Simulation summary

- rhombohedral Dy₂Fe₁₄Al₃ in No. 166, (10-11) face: r²SCAN work function φ 3.93 eV
- hexagonal ErPdIn in No. 189, (30-32) face: r²SCAN work function φ 3.76 eV
- NdZnBi2 in P4/nmm, (101) surface: r2SCAN+rVV10 work function φ 4.24 eV
- δ-Sb₂Te, (01-13) face: r2SCAN+rVV10 work function φ 4.36 eV